Within r²SCAN+U, Na4FeSbO6 in C2 is found to have a mean spins with what they induce (Fe) of 5 μB.

Within r2SCAN meta-GGA, GaCuLaSrO5 in Cc, #9 is found to have a mean spins with what they induce (Cu) of 0.65 μB.

Within r2SCAN meta-GGA, Ca2AlRuO6 in C2/m is found to have a mean spins with what they induce (Ru) of 2.85 μB.

Within r²SCAN+U+rVV10, Na3Tl3MnBr8 in R-3m is found to have a mean spins with what they induce (Mn) of 5 μB.

Within r²SCAN+rVV10, C30H30Gd2N2O16 in P-1, #2 is found to have a mean spins with what they induce (Gd) of 7 μB.

Cr4InAgSe8 in F-43m, #216 was studied in r2SCAN meta-GGA, where its mean spins with what they induce (Cr) equals 3 μB.

Within r²SCAN+U, RhGaCoO4 in P4122, #91 is found to have a mean spins with what they induce (Co) of 3 μB.

Within r2SCAN meta-GGA, TcRbH2Cl8 in P-1, #2 is found to have a mean spins with what they induce (Tc) of 2 μB.

PtPd2 in I4/mmm, #139 was studied in r2SCAN meta-GGA, where its mean spins with what they induce (Pd) equals 0.36 μB and its mean spins with what they induce (Pt) equals 0.32 μB.

Within r²SCAN+U, Co2ZnNaF8 in Cmmm, #65 is found to have a mean spins with what they induce (Co) of 3.5 μB.

WMnLaSrO6 in I-4, #82 was studied in r2SCAN meta-GGA, where its mean spins with what they induce (Mn) equals 4.79 μB and its mean spins with what they induce (W) equals 0.89 μB.

Within r2SCAN meta-GGA, Ni2LuO4 in Fd-3m, #227 is found to have a mean spins with what they induce (Ni) of 1.49 μB.

GaMn3Cr2 in P4/mmm, #123 was studied in r2SCAN meta-GGA, where its mean spins with what they induce (Cr) equals 3.14 μB.

MnGe3Br8 in R-3m was studied in r²SCAN+U+rVV10, where its mean spins with what they induce (Mn) equals 5 μB.

Within r2SCAN meta-GGA, Y4Sn2Sb in I-42d is found to have a mean spins with what they induce (Y) of 0.25 μB.

Within r2SCAN meta-GGA, cobalt monoxide (CoO) in R-3m, #166 is found to have a mean spins with what they induce (Co) of 2.86 μB.

C4H8CuN4O8 in C2/c, #15 was studied in r²SCAN+rVV10, where its mean spins with what they induce (Cu) equals 1 μB.

Within r²SCAN+U, Sc2NiGeO6 in R3, #146 is found to have a mean spins with what they induce (Ni) of 2 μB.

MnRb3F7 in P4/mbm, #127 was studied in r²SCAN+U, where its mean spins with what they induce (Mn) equals 3 μB.

Within r²SCAN+U+rVV10, FeTl4Cl6 in Cc, #9 is found to have a mean spins with what they induce (Fe) of 4 μB.

Within r²SCAN+U+rVV10, CrCdKCl6 in P-31c, #163 is found to have a mean spins with what they induce (Cr) of 3 μB.

Within r2SCAN meta-GGA, Ca5MnS6 in C2/m is found to have a mean spins with what they induce (Mn) of 5 μB.

AlFe3C in R-3m, #166 was studied in r2SCAN meta-GGA (remark: With all its spins parallel, the crystal lies 82 meV per spin above this order in r2SCAN, which is far less than in the model. So its spins don't follow the model, and none of these values can be relied on), where its mean spins with what they induce (Fe) equals 2.09 μB.

TiCrNaS4 in Cm, #8 was studied in r2SCAN meta-GGA, where its mean spins with what they induce (Cr) equals 3 μB.